Computed values

With DFT (r2SCAN), we obtain for MgZr3N4 (space group Pm-3m) a mass per unit volume of 6.29 g/cc, a formation energy with respect to competing phases of -19 meV per atom, an atomisation energy per atom of 6.55 eV/atom and a DOS(E_F) of 0.16 per eV per atom.